DFT results

crystal  case  theory  remark  result
brookite TiO₂ supercell of 8 formula units with 2 Ti replaced by Y and 1 O removed  space group P1̄, lowest-energy configuration sampled, fully relaxed at zero pressure  r²SCAN+rVV10  not checked against measurements; the brookite cell is partly reconstructed; the brookite cell's phonons weren't tested  shortest lattice constant 5.046 Å; middle lattice constant 5.238 Å; longest lattice constant 10.242 Å; volume per formula unit 33.48 Å³; largest displacement from an ideal site 1.13 Å
HfO₂ (polar orthorhombic Pca2₁) doped with Mg on 6.25% of the cation sublattice and charge-balanced by vacancies on 3.12% of O sites  (111) film, +2% biaxial strain, Hf₃₀Mg₂O₆₂ SQS cell, single domain, axis 1 = long axis, axis 3 ∥ P (fluorite reference)  LDA  not checked against measurements  piezoelectric constant e33 -0.74 C/m²; piezoelectric constant e31 -0.61 C/m²; piezoelectric constant e32 -1.01 C/m²; piezoelectric constant e15 0.12 C/m²; piezoelectric constant e24 0.82 C/m²